Calculated properties

Compound; Space group; Case; Functional; Remark; DOS near E_F (about ±0.4 eV) [states/eV per atom]
hexagonal ScAgSn; P6_3mc, No. 186; Sb atom occupying a Sn lattice site, 1 out of 12; DFT-HSE06; -; 0.248
tetragonal Y2Pt2Bi; P4/mbm, No. 127; -; SOGGA; doubtful; 0.422